DFT results

With r2SCAN+rVV10, we obtain for Ba12RhAu5 (space group C2/m) a Ba 5d PDOS at EF (states/eV/Ba atom) of 0.76, a Rh 4d PDOS at EF (states/eV/Rh atom) of 0.11 and an Au 5d PDOS at EF (states/eV/Au atom) of 0.022.
Calculations on orthorhombic Ti2Co2Pt (space group Cmcm, No. 63) with r2SCAN meta-GGA yield a Ti 3d PDOS at EF (states/eV/Ti atom) of 0.45, a Co 3d PDOS at EF (states/eV/Co atom) of 0.32 and a Pt 5d PDOS at EF (states/eV/Pt atom) of 0.18.
Calculations on monoclinic HfTi2NiPd3As4 (space group Pm, No. 6) with r2SCAN meta-GGA yield a Hf 5d PDOS at EF (states/eV/Hf atom) of 0.17, a Ti 3d PDOS at EF (states/eV/Ti atom) of 0.32, a Ni 3d PDOS at EF (states/eV/Ni atom) of 0.12, a Pd 4d PDOS at EF (states/eV/Pd atom) of 0.070, an As 4s PDOS at EF (states/eV/As atom) of 0.003 and an As 4p PDOS at EF (states/eV/As atom) of 0.062.
With r2SCAN meta-GGA, we obtain for orthorhombic Zr3RhPt2Zn2Al (space group Amm2, No. 38) a Zr 4d PDOS at EF (states/eV/Zr atom) of 0.86, a Rh 4d PDOS at EF (states/eV/Rh atom) of 0.44, a Pt 5d PDOS at EF (states/eV/Pt atom) of 0.17, a Zn 3d PDOS at EF (states/eV/Zn atom) of 0.011 and an Al 3p PDOS at EF (states/eV/Al atom) of 0.49.
With r2SCAN meta-GGA, we obtain for tetragonal BaCaLa2Pt (space group P4/mmm, No. 123) a Ba 5d PDOS at EF (states/eV/Ba atom) of 1.05, a Ca 3d PDOS at EF (states/eV/Ca atom) of 0.34, a La 5d PDOS at EF (states/eV/La atom) of 1.15, a La 4f PDOS at EF (states/eV/La atom) of 0.098 and a Pt 5d PDOS at EF (states/eV/Pt atom) of 0.12.
With r2SCAN+U, we obtain for orthorhombic Sr3TiTaO7 (space group Imm2, No. 44) a Sr 4d PDOS at EF (states/eV/Sr atom) of 0.024, a Ti 3d PDOS at EF (states/eV/Ti atom) of 0.66, a Ta 5d PDOS at EF (states/eV/Ta atom) of 0.38 and an O 2p PDOS at EF (states/eV/O atom) of 0.023.
With r2SCAN meta-GGA, we obtain for monoclinic Ti3TaFe (space group C2/m, No. 12) a Ti 3d PDOS at EF (states/eV/Ti atom) of 1.12, a Ta 5d PDOS at EF (states/eV/Ta atom) of 0.87 and a Fe 3d PDOS at EF (states/eV/Fe atom) of 0.50.
Calculations on orthorhombic Y6Ru2Ag (space group Immm, No. 71) with r2SCAN meta-GGA yield an Y 4d PDOS at EF (states/eV/Y atom) of 0.90, a Ru 4d PDOS at EF (states/eV/Ru atom) of 0.42 and an Ag 4d PDOS at EF (states/eV/Ag atom) of 0.066.
Calculations on La6BiSe3S2 (space group C2/m) with r2SCAN+rVV10 yield a La 5d PDOS at EF (states/eV/La atom) of 0.77, a La 4f PDOS at EF (states/eV/La atom) of 0.19, a Bi 6s PDOS at EF (states/eV/Bi atom) of 0.002, a Bi 6p PDOS at EF (states/eV/Bi atom) of 0.12, a Se 4p PDOS at EF (states/eV/Se atom) of 0.062 and a S 3p PDOS at EF (states/eV/S atom) of 0.057.
With r2SCAN+rVV10, we obtain for tetragonal Rb2Hg2SnI4 (space group I4/mmm, No. 139) a Hg 5d PDOS at EF (states/eV/Hg atom) of 0.002, a Sn 5s PDOS at EF (states/eV/Sn atom) of 0.038, a Sn 5p PDOS at EF (states/eV/Sn atom) of 0.18 and an I 5p PDOS at EF (states/eV/I atom) of 0.024.
Calculations on Mg6PdPt2 (space group P-3m1) with r2SCAN meta-GGA yield a Pd 4d PDOS at EF (states/eV/Pd atom) of 0.16 and a Pt 5d PDOS at EF (states/eV/Pt atom) of 0.20.
With r2SCAN meta-GGA, we obtain for trigonal Ta3Cr8Ga (space group P3m1, No. 156) a Ta 5d PDOS at EF (states/eV/Ta atom) of 0.28, a Cr 3d PDOS at EF (states/eV/Cr atom) of 0.59, a Ga 4s PDOS at EF (states/eV/Ga atom) of 0.020 and a Ga 4p PDOS at EF (states/eV/Ga atom) of 0.058.
Calculations on trigonal Ba6Rh2Ag (space group P-31m, No. 162) with r2SCAN meta-GGA yield a Ba 5d PDOS at EF (states/eV/Ba atom) of 0.61, a Rh 4d PDOS at EF (states/eV/Rh atom) of 0.12 and an Ag 4d PDOS at EF (states/eV/Ag atom) of 0.012.
With r2SCAN+rVV10, we obtain for MnGeSe3 (space group P21/m) a Mn 3d PDOS at EF (states/eV/Mn atom) of 0.52, a Ge 4s PDOS at EF (states/eV/Ge atom) of 0.12, a Ge 4p PDOS at EF (states/eV/Ge atom) of 0.099 and a Se 4p PDOS at EF (states/eV/Se atom) of 0.41.
Calculations on LaAs2P3 (space group P21/m) with r2SCAN meta-GGA yield a La 5d PDOS at EF (states/eV/La atom) of 0.040, a La 4f PDOS at EF (states/eV/La atom) of 0.017, an As 4s PDOS at EF (states/eV/As atom) of 0.001, an As 4p PDOS at EF (states/eV/As atom) of 0.072 and a P 3p PDOS at EF (states/eV/P atom) of 0.019.
With r2SCAN+rVV10, we obtain for orthorhombic Y5Rh2Te2 (space group Cmce, No. 64) an Y 4d PDOS at EF (states/eV/Y atom) of 0.61, a Rh 4d PDOS at EF (states/eV/Rh atom) of 0.14, a Te 5s PDOS at EF (states/eV/Te atom) of 0.006 and a Te 5p PDOS at EF (states/eV/Te atom) of 0.074.
Calculations on LaY2Mg3Pt3 (space group Amm2) with r2SCAN meta-GGA yield a La 5d PDOS at EF (states/eV/La atom) of 1.26, a La 4f PDOS at EF (states/eV/La atom) of 0.14, an Y 4d PDOS at EF (states/eV/Y atom) of 1.13 and a Pt 5d PDOS at EF (states/eV/Pt atom) of 0.15.
Calculations on beta-Nb2C with r2SCAN meta-GGA yield a Nb 4d PDOS at EF (states/eV/Nb atom) of 0.48 and a C 2p PDOS at EF (states/eV/C atom) of 0.065.
With r2SCAN meta-GGA, we obtain for monoclinic Ti3Ni7As4 (space group C2/m, No. 12) a Ti 3d PDOS at EF (states/eV/Ti atom) of 0.96, a Ni 3d PDOS at EF (states/eV/Ni atom) of 0.55, an As 4s PDOS at EF (states/eV/As atom) of 0.020 and an As 4p PDOS at EF (states/eV/As atom) of 0.17.
Calculations on orthorhombic Y5Co2In4 (space group Pbam, No. 55) with r2SCAN meta-GGA yield an Y 4d PDOS at EF (states/eV/Y atom) of 0.58, a Co 3d PDOS at EF (states/eV/Co atom) of 0.48, an In 5s PDOS at EF (states/eV/In atom) of 0.023 and an In 5p PDOS at EF (states/eV/In atom) of 0.32.
With r2SCAN+rVV10, we obtain for hexagonal Sm3TiSb5 (space group P63/mcm, No. 193) a Sm 5d PDOS at EF (states/eV/Sm atom) of 0.26, a Ti 3d PDOS at EF (states/eV/Ti atom) of 0.61, a Sb 5s PDOS at EF (states/eV/Sb atom) of 0.011 and a Sb 5p PDOS at EF (states/eV/Sb atom) of 0.31.
Calculations on orthorhombic Sc3RuB7 (space group Cmcm, No. 63) with r2SCAN meta-GGA yield a Sc 3d PDOS at EF (states/eV/Sc atom) of 0.65, a Ru 4d PDOS at EF (states/eV/Ru atom) of 0.42 and a B 2p PDOS at EF (states/eV/B atom) of 0.074.
With r2SCAN meta-GGA, we obtain for La5Al2Sn2 (space group Cmce) a La 5d PDOS at EF (states/eV/La atom) of 0.57, a La 4f PDOS at EF (states/eV/La atom) of 0.081, an Al 3p PDOS at EF (states/eV/Al atom) of 0.70, a Sn 5s PDOS at EF (states/eV/Sn atom) of 0.010 and a Sn 5p PDOS at EF (states/eV/Sn atom) of 0.52.
Calculations on CuPt2Te4 (space group Cmmm) with r2SCAN+rVV10 yield a Cu 3d PDOS at EF (states/eV/Cu atom) of 0.15, a Pt 5d PDOS at EF (states/eV/Pt atom) of 0.18, a Te 5s PDOS at EF (states/eV/Te atom) of 0.014 and a Te 5p PDOS at EF (states/eV/Te atom) of 0.33.